First-principles data

1. Cu_3 cluster on fluorinated α-Al2O3(0001) (15.3 bridging F/nm²), most favorable adsorption geometry found, cluster unreacted with the surface: rev-vdW-DF2 (remark: the same calculation in r2SCAN+rVV10 missed its lab check) binding energy per atom against isolated adatoms (positive if bound) 1.20 eV, energy to detach one atom as an isolated adatom 1.37 eV, energy per atom relative to the bulk metal 2.29 eV, binding energy per atom against free atoms (positive if bound) 1.30 eV